Computed values

Compound	System	Theory	Remark	Result
Cu2O(100) with 5.6 bridging OH per nm² (a model of copper's native oxide)	reaction O-[C4H12NSi]* + Hf(NMe2)4 → O-Hf(NMe2)3* + [C4H12NSi]NMe2 (Hf(NMe2)4 = tetrakis(dimethylamido)hafnium) at a full inhibitor layer of bis(dimethylamino)dimethylsilane (bound by SiMe2(NMe2)2 + H* → SiC4H12N* + C2H7N; 1.4 per nm²), 1.43 nm² cell, gas at 10 Pa	transition-state theory on r2SCAN+rVV10	not checked against measurements; a higher saddle may lie on the way; an unconfirmed saddle; other bonds change too; with estimated vibrations	log10(ν / s⁻¹) of the reaction out of the adsorbed state at 250 °C 9.9; log10 k_fwd (k_fwd in s⁻¹, adsorbed reactant) at 250 °C -6.0
α-cristobalite SiO2(101) with 4.9 single silanols per nm²	Si atom (in C3H9O3Si; bonded to O and 2 C, and to O of the surface) of the adsorbed product of the step O-SiMe3* + O3 → O-SiMe2(OOOMe)* (earlier: SiMe3(NMe2) binds at O-H and loses NMe2 as HNMe2), coverage 0.61 per nm²	r2SCAN+rVV10	the product may have lower forms	bond length d(Si-O) 1.71 Å; bond length d(Si-C) 1.84 Å; d(Si–O_surf) 1.64 Å; height along the surface normal, measured from the adsorbate-free slab's topmost heavy atom 1.3 Å
amorphous In-Ga-Zn oxide (In:Ga:Zn = 3:1:2)	O atom (neighbours Ga at 1.81 Å (which has 4 O), In at 2.08 Å (6 O), In at 2.24 Å (5 O); 3.18 Å from the defect) at interstitial H (charge -1; as H on metal; nearest metals In at 1.7 Å, In at 3.1 Å, In at 3.3 Å, Ga at 3.6 Å and Zn at 3.7 Å)	LAK on r2SCAN geometries	such values missed their lab check; a learned potential made the glass; usually not the lowest form at this charge	C_Q(¹⁷O) 3.21 MHz; asymmetry parameter of the nuclear quadrupole interaction 0.48
low-density a-InGaZnO4 model with ρ = 5.24 g·cm⁻³	O atom (bonded to 1 Ga and 2 Zn at 1.86 to 1.95 Å), quenched structure 2, no defects	r2SCAN	such values missed their lab check; a learned potential made the glass	C_Q(¹⁷O) -3.35 MHz; asymmetry parameter of the nuclear quadrupole interaction 0.81